Simulation summary

- tantalum monoboride, (110)-cut slab, ca. 11 Å thick, outermost tantalum exchanged for zirconium: GGA-PBE calculated band gap 0.0 eV
- CoNiSi<sub>2</sub> [Pmn2<sub>1</sub>], (100)-oriented surface, 4.7 Å slab: GGA-PBEsol work function 4.9 eV
- ZrTiSi4 [Amm2]: GGA-PBEsol density of states within about 0.2 eV of the Fermi level 0.231 states/eV per atom
- Co<sub>2</sub>AgCu [Cm], (010)-oriented surface, 7.7 Å slab: PW91 calculated band gap 0.0 eV